Relaxed structures from a DFT study of Ta at the Σ13 (431)[-111] symmetric tilt grain boundary in fcc Cu

They can include metastable forms and reference structures, such as a clean host or a free molecule. Learned potentials proposed many of the starting structures, and made any amorphous part.

A periodic cell (203 Cu and 1 Ta atoms), relaxed in r2SCAN with the first 30 atoms held:
204
Lattice="8.2576 5.2632 0 -2.0644 10.5264 0 0 0 24.3957" pbc="T T T"
Cu -0.011 1.46 0
Cu 4.099 2.841 0
Cu 1.796 4.2 0
Cu 4.048 5.269 0
Cu 2.053 6.723 0
Cu -0.03 8.105 0
Cu 6.164 8.105 0
Cu 3.86 9.463 0
Cu -0.081 10.531 0
Cu 6.112 10.532 0
Cu 4.118 11.986 0
Cu 5.925 14.727 0
Cu 0.014 5.767 1.167
Cu 6.208 5.767 1.167
Cu 2.079 11.029 1.167
Cu 2.089 2.034 1.319
Cu 4.154 7.297 1.319
Cu 6.218 12.56 1.319
Cu -0.046 3.351 1.593
Cu 2.018 8.614 1.593
Cu 4.084 13.877 1.593
Cu -0.046 3.351 22.803
Cu 2.018 8.614 22.803
Cu 4.084 13.877 22.803
Cu 2.089 2.034 23.076
Cu 4.154 7.297 23.076
Cu 6.218 12.56 23.076
Cu 0.014 5.767 23.229
Cu 6.208 5.767 23.229
Cu 2.079 11.029 23.229
Cu 4.132 4.706 2.213
Cu 0.002 9.969 2.212
Cu 6.196 9.969 2.212
Cu 0.051 0.904 2.39
Cu 2.115 6.167 2.39
Cu 4.179 11.428 2.389
Cu 0.012 7.603 2.749
Cu 6.203 7.604 2.749
Cu 2.077 12.866 2.75
Cu 2.031 3.761 3.066
Cu 4.096 9.024 3.067
Cu 6.16 14.288 3.063
Cu 0.018 5.153 3.513
Cu 6.212 5.154 3.512
Cu 2.081 10.415 3.513
Cu 2.086 1.343 3.802
Cu 4.148 6.604 3.803
Cu 6.212 11.867 3.802
Cu 0 2.734 4.131
Cu 2.066 7.997 4.133
Cu 4.129 13.259 4.129
Cu 4.115 4.135 4.561
Cu -0.01 9.403 4.561
Cu 6.182 9.401 4.562
Cu 0.016 0.311 4.859
Cu 2.077 5.574 4.86
Cu 4.141 10.835 4.86
Cu 0.011 6.99 5.207
Cu 6.206 6.991 5.208
Cu 2.077 12.25 5.212
Cu 2.054 3.139 5.562
Cu 4.12 8.404 5.564
Cu 6.185 13.668 5.556
Cu -0.002 4.544 5.931
Cu 6.191 4.543 5.924
Cu 2.067 9.812 5.933
Cu 4.132 5.982 6.255
Cu 0.008 11.249 6.259
Cu 6.195 11.245 6.257
Cu 0.011 2.131 6.622
Cu 2.073 7.395 6.62
Cu 4.139 12.651 6.623
Cu 4.116 3.534 6.976
Cu -0.005 8.81 6.973
Cu 6.181 8.805 6.983
Cu 2.052 4.953 7.325
Cu 4.122 10.227 7.338
Cu 6.185 15.49 7.321
Cu 0.009 6.388 7.625
Cu 6.206 6.39 7.621
Cu 2.083 11.651 7.643
Cu 4.128 7.8 8.049
Cu 6.197 13.067 8.026
Cu 2.063 2.53 8.054
Cu -0.021 3.927 8.393
Cu 2.061 9.205 8.39
Cu 4.105 14.456 8.368
Cu 4.113 5.369 8.672
Cu -0.007 10.643 8.684
Cu 6.183 10.643 8.678
Cu 0.035 1.503 9.121
Cu 2.097 6.765 9.096
Cu 4.175 12.04 9.15
Cu 4.104 2.932 9.432
Cu -0.003 8.199 9.406
Cu 6.183 8.189 9.431
Cu 2.006 4.359 9.8
Cu 4.083 9.627 9.829
Cu 6.127 14.887 9.777
Cu 0.01 5.837 9.989
Cu 6.19 5.828 9.974
Cu 2.083 11.102 10.017
Cu 6.241 12.454 10.545
Cu 2.105 1.903 10.603
Cu 4.166 7.158 10.557
Cu 4.07 13.817 10.847
Cu -0.023 3.226 10.868
Cu 2.008 8.464 10.853
Cu 4.088 4.763 11.03
Cu -0.08 10.006 11.022
Cu 6.197 10.019 11.026
Cu 0.24 1.052 12.169
Cu 2.042 3.807 12.197
Cu 0.074 5.257 12.204
Cu 6.224 5.291 12.203
Cu 2.332 6.325 12.176
Cu 0.004 7.685 12.189
Cu 6.216 7.694 12.185
Cu 4.089 8.971 12.194
Cu 2.02 10.448 12.201
Ta 4.333 11.569 12.2
Cu 2.048 12.949 12.195
Cu 6.145 14.299 12.198
Cu 4.079 4.759 13.367
Cu -0.086 9.997 13.373
Cu 6.191 10.012 13.373
Cu -0.031 3.211 13.519
Cu 2.004 8.454 13.535
Cu 4.067 13.815 13.549
Cu 2.094 1.894 13.78
Cu 4.16 7.152 13.827
Cu 6.24 12.451 13.846
Cu -0.001 5.833 14.416
Cu 6.18 5.823 14.43
Cu 2.072 11.1 14.383
Cu 1.994 4.351 14.593
Cu 4.073 9.623 14.561
Cu 6.121 14.883 14.62
Cu 4.096 2.928 14.962
Cu -0.006 8.195 14.991
Cu 6.175 8.184 14.965
Cu 4.169 12.036 15.241
Cu 0.028 1.499 15.276
Cu 2.091 6.759 15.296
Cu 4.103 5.364 15.724
Cu -0.015 10.64 15.71
Cu 6.173 10.639 15.72
Cu -0.029 3.921 16.002
Cu 2.055 9.201 16.003
Cu 4.098 14.45 16.029
Cu 2.057 2.526 16.339
Cu 4.121 7.795 16.342
Cu 6.192 13.063 16.369
Cu 0.003 6.384 16.773
Cu 6.199 6.386 16.776
Cu 2.078 11.648 16.752
Cu 2.044 4.948 17.07
Cu 4.115 10.222 17.056
Cu 6.179 15.485 17.075
Cu 4.108 3.53 17.42
Cu -0.009 8.807 17.424
Cu 6.174 8.802 17.414
Cu 0.007 2.127 17.773
Cu 2.069 7.391 17.774
Cu 4.134 12.647 17.771
Cu 4.127 5.979 18.14
Cu 0.004 11.245 18.136
Cu 6.19 11.242 18.139
Cu -0.009 4.54 18.465
Cu 6.185 4.539 18.471
Cu 2.064 9.808 18.463
Cu 2.049 3.136 18.834
Cu 4.117 8.401 18.831
Cu 6.181 13.664 18.84
Cu 0.009 6.987 19.189
Cu 6.204 6.987 19.187
Cu 2.075 12.247 19.182
Cu 0.013 0.308 19.537
Cu 2.073 5.571 19.535
Cu 4.138 10.832 19.534
Cu 4.112 4.133 19.835
Cu -0.013 9.401 19.836
Cu 6.179 9.399 19.835
Cu -0.002 2.73 20.265
Cu 2.065 7.994 20.263
Cu 4.128 13.255 20.267
Cu 2.083 1.339 20.594
Cu 4.146 6.601 20.592
Cu 6.209 11.863 20.594
Cu 0.016 5.15 20.884
Cu 6.209 5.151 20.884
Cu 2.08 10.413 20.883
Cu 2.028 3.76 21.329
Cu 4.094 9.022 21.328
Cu 6.158 14.286 21.332
Cu 0.011 7.602 21.646
Cu 6.203 7.601 21.646
Cu 2.076 12.863 21.644
Cu 0.05 0.901 22.007
Cu 2.115 6.165 22.006
Cu 4.179 11.424 22.008
Cu 4.13 4.703 22.183
Cu 0.001 9.967 22.184
Cu 6.196 9.965 22.185

A periodic cell (203 Cu and 1 Ta atoms), relaxed in r2SCAN with the first 30 atoms held:
204
Lattice="8.2576 5.2632 0 -2.0644 10.5264 0 0 0 24.3957" pbc="T T T"
Cu -0.011 1.46 0
Cu 4.099 2.841 0
Cu 1.796 4.2 0
Cu 4.048 5.269 0
Cu 2.053 6.723 0
Cu -0.03 8.105 0
Cu 6.164 8.105 0
Cu 3.86 9.463 0
Cu -0.081 10.531 0
Cu 6.112 10.532 0
Cu 4.118 11.986 0
Cu 5.925 14.727 0
Cu 0.014 5.767 1.167
Cu 6.208 5.767 1.167
Cu 2.079 11.029 1.167
Cu 2.089 2.034 1.319
Cu 4.154 7.297 1.319
Cu 6.218 12.56 1.319
Cu -0.046 3.351 1.593
Cu 2.018 8.614 1.593
Cu 4.084 13.877 1.593
Cu -0.046 3.351 22.803
Cu 2.018 8.614 22.803
Cu 4.084 13.877 22.803
Cu 2.089 2.034 23.076
Cu 4.154 7.297 23.076
Cu 6.218 12.56 23.076
Cu 0.014 5.767 23.229
Cu 6.208 5.767 23.229
Cu 2.079 11.029 23.229
Cu 4.132 4.704 2.208
Cu 0.004 9.967 2.212
Cu 6.195 9.97 2.212
Cu 0.052 0.9 2.388
Cu 2.117 6.167 2.39
Cu 4.181 11.431 2.392
Cu 6.206 7.604 2.747
Cu 0.013 7.602 2.75
Cu 2.078 12.865 2.753
Cu 2.033 3.76 3.063
Cu 4.096 9.025 3.067
Cu 6.161 14.284 3.068
Cu 0.019 5.152 3.51
Cu 6.213 5.151 3.513
Cu 2.086 10.417 3.514
Cu 2.086 1.338 3.799
Cu 4.152 6.604 3.796
Cu 6.215 11.866 3.803
Cu 0.004 2.732 4.128
Cu 2.067 7.999 4.133
Cu 4.133 13.258 4.137
Cu 4.122 4.14 4.554
Cu -0.006 9.4 4.562
Cu 6.186 9.403 4.561
Cu 0.017 0.305 4.858
Cu 2.08 5.569 4.852
Cu 4.147 10.836 4.864
Cu 0.015 6.988 5.207
Cu 6.21 6.989 5.204
Cu 2.081 12.252 5.214
Cu 2.062 3.138 5.554
Cu 4.126 8.405 5.561
Cu 6.191 13.663 5.566
Cu 0.004 4.545 5.926
Cu 6.197 4.543 5.932
Cu 2.07 9.811 5.933
Cu 4.136 5.984 6.247
Cu 0.01 11.245 6.255
Cu 6.201 11.246 6.262
Cu 0.015 2.127 6.609
Cu 2.08 7.389 6.607
Cu 4.146 12.652 6.629
Cu 4.13 3.539 6.971
Cu -0.003 8.802 6.983
Cu 6.191 8.806 6.977
Cu 2.066 4.951 7.315
Cu 4.125 10.22 7.337
Cu 6.189 15.48 7.325
Cu 0.019 6.387 7.624
Cu 6.207 6.39 7.62
Cu 2.089 11.651 7.64
Cu 2.072 2.537 8.03
Cu 4.136 7.8 8.042
Cu 6.199 13.057 8.062
Cu -0.005 3.928 8.382
Cu 2.054 9.19 8.385
Cu 4.129 14.455 8.391
Cu 4.134 5.375 8.668
Cu -0.001 10.647 8.67
Cu 6.188 10.638 8.683
Cu 0.022 1.513 9.083
Cu 2.107 6.753 9.075
Cu 4.171 12.028 9.13
Cu 4.13 2.927 9.436
Cu -0.003 8.191 9.434
Cu 6.187 8.188 9.429
Cu 2.033 4.37 9.795
Cu 4.082 9.627 9.814
Cu 6.186 14.908 9.798
Cu 0.023 5.823 9.983
Cu 6.217 5.824 9.988
Cu 2.07 11.086 10.02
Cu 2.069 1.925 10.53
Cu 4.187 7.168 10.546
Cu 6.27 12.437 10.604
Cu 2.053 8.421 10.837
Cu -0.028 3.242 10.859
Cu 4.154 13.761 10.859
Cu 4.13 4.771 11.024
Cu 0.028 10.035 11.032
Cu 6.197 10.008 11.025
Cu 0.287 1.07 12.166
Cu 2.02 3.809 12.199
Cu 6.3 5.238 12.205
Cu 0.036 5.28 12.207
Cu 2.344 6.303 12.154
Cu 0.053 7.694 12.181
Cu 6.251 7.652 12.184
Cu 4.198 8.978 12.194
Cu 2.243 10.335 12.208
Cu 4.441 11.545 12.172
Ta 2.071 12.859 12.197
Cu 6.245 14.337 12.197
Cu 4.114 4.769 13.37
Cu 0.02 10.025 13.366
Cu 6.182 10 13.371
Cu -0.042 3.226 13.529
Cu 2.04 8.393 13.543
Cu 4.148 13.751 13.534
Cu 4.175 7.161 13.833
Cu 6.261 12.428 13.776
Cu 2.051 1.915 13.855
Cu 0.003 5.813 14.426
Cu 6.199 5.818 14.418
Cu 2.051 11.088 14.386
Cu 2.014 4.361 14.601
Cu 4.06 9.618 14.574
Cu 6.174 14.901 14.596
Cu 4.118 2.925 14.957
Cu -0.015 8.182 14.958
Cu 6.173 8.182 14.965
Cu 0.009 1.506 15.314
Cu 2.093 6.746 15.322
Cu 4.159 12.021 15.261
Cu 4.118 5.369 15.727
Cu -0.016 10.64 15.726
Cu 6.17 10.631 15.713
Cu -0.021 3.92 16.015
Cu 2.039 9.182 16.004
Cu 4.118 14.448 16.006
Cu 4.123 7.794 16.347
Cu 6.188 13.049 16.328
Cu 2.062 2.531 16.362
Cu 0.007 6.38 16.776
Cu 6.195 6.384 16.779
Cu 2.078 11.647 16.758
Cu 2.053 4.944 17.08
Cu 4.11 10.213 17.056
Cu 6.178 15.473 17.072
Cu 4.119 3.536 17.425
Cu -0.014 8.796 17.413
Cu 6.179 8.8 17.42
Cu 0.006 2.121 17.786
Cu 2.071 7.386 17.788
Cu 4.138 12.646 17.764
Cu 4.126 5.98 18.146
Cu 0.002 11.241 18.14
Cu 6.191 11.241 18.134
Cu -0.006 4.539 18.471
Cu 6.189 4.537 18.465
Cu 2.06 9.807 18.461
Cu 2.054 3.133 18.841
Cu 4.118 8.399 18.833
Cu 6.184 13.657 18.829
Cu 0.007 6.984 19.188
Cu 6.203 6.984 19.192
Cu 2.075 12.247 19.18
Cu 0.011 0.302 19.538
Cu 2.073 5.566 19.543
Cu 4.14 10.831 19.53
Cu 4.116 4.137 19.842
Cu -0.012 9.397 19.834
Cu 6.179 9.399 19.837
Cu -0.001 2.727 20.27
Cu 2.062 7.995 20.263
Cu 4.129 13.253 20.258
Cu 2.082 1.334 20.596
Cu 4.146 6.6 20.598
Cu 6.21 11.861 20.593
Cu 0.014 5.149 20.887
Cu 6.209 5.147 20.884
Cu 2.082 10.414 20.881
Cu 2.029 3.758 21.332
Cu 4.092 9.022 21.328
Cu 6.159 14.282 21.327
Cu 0.01 7.599 21.644
Cu 6.203 7.6 21.646
Cu 2.076 12.862 21.642
Cu 0.05 0.897 22.009
Cu 2.115 6.165 22.007
Cu 4.179 11.428 22.004
Cu 4.128 4.701 22.189
Cu 0.002 9.963 22.185
Cu 6.191 9.964 22.186

A periodic cell (203 Cu and 1 Ta atoms), relaxed in r2SCAN with the first 30 atoms held:
204
Lattice="8.2576 5.2632 0 -2.0644 10.5264 0 0 0 24.3957" pbc="T T T"
Cu -0.011 1.46 0
Cu 4.099 2.841 0
Cu 1.796 4.2 0
Cu 4.048 5.269 0
Cu 2.053 6.723 0
Cu -0.03 8.105 0
Cu 6.164 8.105 0
Cu 3.86 9.463 0
Cu -0.081 10.531 0
Cu 6.112 10.532 0
Cu 4.118 11.986 0
Cu 5.925 14.727 0
Cu 0.014 5.767 1.167
Cu 6.208 5.767 1.167
Cu 2.079 11.029 1.167
Cu 2.089 2.034 1.319
Cu 4.154 7.297 1.319
Cu 6.218 12.56 1.319
Cu -0.046 3.351 1.593
Cu 2.018 8.614 1.593
Cu 4.084 13.877 1.593
Cu -0.046 3.351 22.803
Cu 2.018 8.614 22.803
Cu 4.084 13.877 22.803
Cu 2.089 2.034 23.076
Cu 4.154 7.297 23.076
Cu 6.218 12.56 23.076
Cu 0.014 5.767 23.229
Cu 6.208 5.767 23.229
Cu 2.079 11.029 23.229
Cu 4.122 4.676 2.205
Cu -0.006 9.941 2.203
Cu 6.182 9.938 2.203
Cu 0.049 0.876 2.384
Cu 2.115 6.14 2.385
Cu 4.177 11.403 2.386
Cu 0.01 7.578 2.752
Cu 6.205 7.577 2.755
Cu 2.076 12.84 2.756
Cu 2.028 3.73 3.075
Cu 4.091 8.992 3.08
Cu 6.156 14.257 3.075
Cu 0.007 5.109 3.503
Cu 6.203 5.114 3.509
Cu 2.076 10.378 3.507
Cu 4.145 6.562 3.8
Cu 0.015 11.826 3.798
Cu 6.207 11.827 3.795
Cu -0.001 2.687 4.13
Cu 2.064 7.951 4.131
Cu 4.128 13.216 4.132
Cu 4.111 4.09 4.561
Cu -0.019 9.357 4.552
Cu 6.173 9.353 4.558
Cu 0.007 0.259 4.859
Cu 2.068 5.516 4.857
Cu 4.135 10.786 4.863
Cu 0.008 6.931 5.191
Cu 6.202 6.936 5.204
Cu 2.072 12.199 5.205
Cu 2.053 3.076 5.569
Cu 4.116 8.344 5.573
Cu 6.176 13.608 5.568
Cu -0.007 4.475 5.921
Cu 6.182 4.481 5.929
Cu 2.055 9.742 5.922
Cu 4.122 5.915 6.253
Cu -0.001 11.18 6.259
Cu 6.19 11.181 6.25
Cu 0.008 2.058 6.617
Cu 2.073 7.311 6.614
Cu 4.135 12.585 6.628
Cu 4.108 3.467 6.985
Cu -0.022 8.729 6.956
Cu 6.175 8.733 6.983
Cu 2.043 4.874 7.335
Cu 4.108 10.15 7.334
Cu 6.173 15.424 7.325
Cu 0.011 6.302 7.592
Cu 6.196 6.323 7.607
Cu 2.077 11.583 7.605
Cu 2.064 2.426 8.085
Cu 4.132 7.694 8.063
Cu 6.187 12.977 8.051
Cu -0.034 3.828 8.374
Cu 2.04 9.075 8.355
Cu 4.102 14.361 8.377
Cu 4.091 5.284 8.676
Cu -0.04 10.543 8.694
Cu 6.163 10.567 8.671
Cu 2.108 6.683 9.143
Cu 0.018 1.448 9.151
Cu 4.188 11.961 9.171
Cu 0 8.048 9.376
Cu 4.113 2.812 9.473
Cu 6.175 8.111 9.468
Cu 1.983 4.237 9.787
Cu 4.079 9.493 9.761
Cu 6.125 14.8 9.776
Cu -0.023 5.707 9.918
Cu 6.153 5.728 9.921
Cu 2.084 10.934 9.891
Cu 4.178 7.111 10.716
Cu 6.288 12.417 10.709
Ta 2.079 1.75 10.902
Cu -0.09 3.212 10.941
Cu 2.045 8.423 10.911
Cu 4.097 13.73 10.909
Cu 4.052 4.694 11.02
Cu -0.024 9.75 10.999
Cu 6.091 10.012 11.021
Cu 2.062 10.632 12.131
Cu 2.012 3.974 12.241
Cu 6.15 5.326 12.151
Cu -0.029 5.353 12.153
Cu 4.085 9.147 12.197
Cu 6.15 14.409 12.206
Cu 6.172 7.762 12.297
Cu 0.013 7.732 12.392
Cu 4.336 11.66 12.404
Cu 2.108 13.06 12.361
Cu 2.247 6.424 12.471
Cu 0.064 1.11 12.619
Cu -0.052 10.179 13.315
Cu 4.086 4.883 13.381
Cu 6.143 10.122 13.367
Cu -0.042 3.391 13.572
Cu 2.03 8.667 13.556
Cu 4.127 13.902 13.579
Cu 2.107 2.049 13.801
Cu 4.17 7.29 13.837
Cu 6.229 12.536 13.839
Cu 0.015 5.914 14.391
Cu 6.21 5.915 14.385
Cu 2.077 11.189 14.375
Cu 2.026 4.468 14.641
Cu 4.08 9.72 14.607
Cu 6.165 14.989 14.617
Cu 4.127 3.03 14.981
Cu -0.015 8.304 14.957
Cu 6.181 8.281 14.977
Cu 0.041 1.602 15.289
Cu 2.101 6.872 15.27
Cu 4.164 12.119 15.277
Cu 4.127 5.471 15.732
Cu 0.001 10.735 15.704
Cu 6.189 10.722 15.72
Cu -0.013 4.016 16.028
Cu 6.185 4.017 16.025
Cu 2.049 9.287 16.012
Cu 2.069 2.616 16.359
Cu 4.129 7.881 16.359
Cu 6.196 13.138 16.352
Cu 0.02 6.469 16.759
Cu 6.213 6.462 16.764
Cu 2.083 11.728 16.755
Cu 2.061 5.037 17.084
Cu 4.125 10.296 17.074
Cu 6.194 15.558 17.075
Cu 4.123 3.612 17.424
Cu -0.006 8.878 17.414
Cu 6.184 8.873 17.424
Cu 0.013 2.194 17.78
Cu 2.077 7.461 17.772
Cu 4.143 12.718 17.778
Cu 4.14 6.049 18.147
Cu 0.009 11.309 18.135
Cu 6.202 11.309 18.139
Cu 0.002 4.608 18.468
Cu 6.197 4.606 18.468
Cu 2.068 9.872 18.462
Cu 2.058 3.197 18.845
Cu 4.121 8.46 18.843
Cu 6.189 13.721 18.838
Cu 0.016 7.043 19.183
Cu 6.209 7.042 19.189
Cu 2.08 12.304 19.183
Cu 0.019 0.357 19.538
Cu 2.082 5.624 19.54
Cu 4.148 10.884 19.538
Cu 4.121 4.184 19.837
Cu -0.006 9.449 19.832
Cu 6.185 9.448 19.837
Cu 0.003 2.776 20.266
Cu 2.065 8.039 20.265
Cu 4.132 13.301 20.266
Cu 2.087 1.378 20.593
Cu 4.151 6.642 20.596
Cu 6.216 11.905 20.592
Cu 0.024 5.191 20.88
Cu 6.217 5.188 20.881
Cu 2.09 10.452 20.879
Cu 2.032 3.791 21.345
Cu 4.096 9.052 21.342
Cu 6.162 14.315 21.34
Cu 2.075 12.889 21.65
Cu 0.01 7.627 21.651
Cu 6.205 7.627 21.652
Cu 0.051 0.926 22.001
Cu 2.117 6.191 22.003
Cu 4.181 11.453 22.003
Cu 4.139 4.731 22.18
Cu 0.011 9.994 22.178
Cu 6.204 9.995 22.179

A periodic cell (204 Cu and 1 Ta atoms), relaxed in r2SCAN with the first 30 atoms held:
205
Lattice="8.2576 5.2632 0 -2.0644 10.5264 0 0 0 24.3957" pbc="T T T"
Cu -0.011 1.46 0
Cu 4.099 2.841 0
Cu 1.796 4.2 0
Cu 4.048 5.269 0
Cu 2.053 6.723 0
Cu -0.03 8.105 0
Cu 6.164 8.105 0
Cu 3.86 9.463 0
Cu -0.081 10.531 0
Cu 6.112 10.532 0
Cu 4.118 11.986 0
Cu 5.925 14.727 0
Cu 0.014 5.767 1.167
Cu 6.208 5.767 1.167
Cu 2.079 11.029 1.167
Cu 2.089 2.034 1.319
Cu 4.154 7.297 1.319
Cu 6.218 12.56 1.319
Cu -0.046 3.351 1.593
Cu 2.018 8.614 1.593
Cu 4.084 13.877 1.593
Cu -0.046 3.351 22.803
Cu 2.018 8.614 22.803
Cu 4.084 13.877 22.803
Cu 2.089 2.034 23.076
Cu 4.154 7.297 23.076
Cu 6.218 12.56 23.076
Cu 0.014 5.767 23.229
Cu 6.208 5.767 23.229
Cu 2.079 11.029 23.229
Cu 4.125 4.677 2.195
Cu 0 9.939 2.201
Cu 6.187 9.934 2.197
Cu 0.055 0.867 2.366
Cu 2.119 6.145 2.376
Cu 4.182 11.396 2.374
Cu 0.016 7.58 2.749
Cu 6.209 7.575 2.737
Cu 2.08 12.841 2.744
Cu 2.035 3.739 3.052
Cu 4.096 8.991 3.069
Cu 6.164 14.251 3.061
Cu 0.015 5.115 3.492
Cu 6.21 5.107 3.489
Cu 2.084 10.378 3.5
Cu 4.153 6.565 3.783
Cu 0.023 11.829 3.786
Cu 6.216 11.816 3.782
Cu 0.011 2.691 4.088
Cu 2.075 7.956 4.123
Cu 4.137 13.204 4.109
Cu 4.122 4.091 4.534
Cu 6.185 9.339 4.544
Cu -0.004 9.359 4.548
Cu 0.021 0.251 4.819
Cu 2.082 5.525 4.834
Cu 4.149 10.775 4.848
Cu 0.023 6.934 5.184
Cu 6.211 6.928 5.171
Cu 2.084 12.196 5.188
Cu 2.073 3.09 5.532
Cu 6.193 13.589 5.534
Cu 4.133 8.343 5.563
Cu 0.008 4.483 5.889
Cu 6.198 4.468 5.883
Cu 2.072 9.746 5.915
Cu 4.134 5.916 6.224
Cu 0.015 11.19 6.245
Cu 6.21 11.153 6.231
Cu 0.025 2.073 6.522
Cu 2.093 7.32 6.603
Cu 4.156 12.562 6.594
Cu 4.136 3.473 6.937
Cu -0.002 8.732 6.951
Cu 6.196 8.711 6.972
Cu 2.06 4.892 7.292
Cu 4.129 10.142 7.328
Cu 6.195 15.395 7.254
Cu 0.039 6.307 7.582
Cu 6.197 6.295 7.56
Cu 2.107 11.586 7.591
Cu 2.119 2.463 8.036
Cu 6.219 12.924 7.993
Cu 4.155 7.681 8.055
Cu -0.006 3.863 8.321
Cu 2.057 9.081 8.344
Cu 4.13 14.334 8.305
Cu 4.079 5.272 8.643
Cu 6.186 10.536 8.662
Cu -0.017 10.559 8.672
Cu 0.031 1.487 8.875
Cu 2.125 6.708 9.137
Cu 4.242 11.963 9.181
Cu 4.184 2.834 9.412
Cu 0.013 8.06 9.384
Cu 6.208 8.067 9.469
Cu 2.005 4.276 9.747
Cu 4.103 9.469 9.746
Cu 6.132 14.664 9.671
Cu -0.009 5.719 9.91
Cu 6.094 5.651 9.871
Cu 2.127 10.939 9.877
Cu 4.188 7.1 10.738
Ta 2.199 1.854 10.839
Cu 6.314 12.401 10.774
Cu -0.034 3.286 10.873
Cu 2.038 8.463 10.903
Cu 4.106 13.74 10.932
Cu 4.03 4.663 11.025
Cu -0.058 9.822 10.987
Cu 6.097 9.998 11.009
Cu -0.127 0.81 11.051
Cu 2.035 10.66 12.126
Cu -0.054 5.387 12.155
Cu 6.067 5.376 12.189
Cu 4.092 9.156 12.19
Cu 6.138 14.435 12.244
Cu 1.991 3.999 12.261
Cu 6.254 7.788 12.281
Cu 2.25 6.449 12.444
Cu 0.025 7.773 12.381
Cu 4.323 11.67 12.447
Cu 2.132 13.08 12.433
Cu -0.031 1.075 13.256
Cu -0.047 10.174 13.342
Cu 4.046 4.883 13.409
Cu 6.139 10.117 13.366
Cu -0.017 3.447 13.63
Cu 2.045 8.679 13.553
Cu 4.141 13.927 13.617
Cu 4.198 7.286 13.809
Cu 6.247 12.534 13.835
Cu 2.139 2.077 13.855
Cu 0.027 5.919 14.4
Cu 2.093 11.19 14.381
Cu 6.164 5.863 14.483
Cu 4.092 9.71 14.612
Cu 2.025 4.47 14.687
Cu 6.179 14.928 14.732
Cu 4.15 3.035 15.023
Cu 0.005 8.299 14.968
Cu 6.199 8.262 14.98
Cu 2.119 6.878 15.264
Cu 4.182 12.112 15.286
Cu 0.019 1.637 15.514
Cu 0.001 10.75 15.72
Cu 6.2 10.708 15.723
Cu 4.113 5.461 15.77
Cu 2.057 9.29 16.015
Cu -0.007 4.037 16.078
Cu 6.191 3.99 16.091
Cu 2.087 2.633 16.411
Cu 4.141 7.875 16.358
Cu 6.208 13.105 16.392
Cu 6.198 6.449 16.834
Cu 0.033 6.473 16.768
Cu 2.092 11.725 16.766
Cu 2.065 5.047 17.118
Cu 4.135 10.287 17.079
Cu 6.196 15.541 17.148
Cu 0.002 8.881 17.421
Cu 6.191 8.862 17.436
Cu 4.128 3.609 17.462
Cu 2.087 7.467 17.775
Cu 4.148 12.699 17.805
Cu 0.015 2.206 17.88
Cu 4.137 6.047 18.178
Cu 0.014 11.314 18.153
Cu 6.211 11.291 18.153
Cu 0.008 4.617 18.495
Cu 6.196 4.591 18.512
Cu 2.075 9.872 18.468
Cu 4.126 8.456 18.85
Cu 2.065 3.206 18.883
Cu 6.194 13.705 18.864
Cu 0.023 7.046 19.19
Cu 6.207 7.036 19.23
Cu 2.083 12.3 19.199
Cu 4.153 10.874 19.549
Cu 0.021 0.349 19.577
Cu 2.085 5.631 19.56
Cu -0.001 9.448 19.838
Cu 6.19 9.44 19.848
Cu 4.121 4.182 19.863
Cu 0.005 2.78 20.31
Cu 2.069 8.041 20.269
Cu 4.134 13.29 20.285
Cu 2.089 1.378 20.607
Cu 4.151 6.642 20.615
Cu 6.22 11.896 20.602
Cu 0.026 5.195 20.891
Cu 6.216 5.179 20.902
Cu 2.092 10.45 20.885
Cu 4.098 9.051 21.348
Cu 2.033 3.797 21.366
Cu 6.166 14.309 21.353
Cu 0.012 7.627 21.655
Cu 6.204 7.626 21.672
Cu 2.076 12.888 21.661
Cu 0.054 0.918 22.018
Cu 2.117 6.194 22.012
Cu 4.183 11.447 22.012
Cu 4.137 4.728 22.192
Cu 0.014 9.991 22.182
Cu 6.205 9.992 22.184
